Calculated properties

- tetragonal Ba<sub>2</sub>GaO<sub>3</sub>Br in #129: DFT (PBEsol) (remark: without LO-TO splitting) highest Γ-point phonon frequency 588 1/cm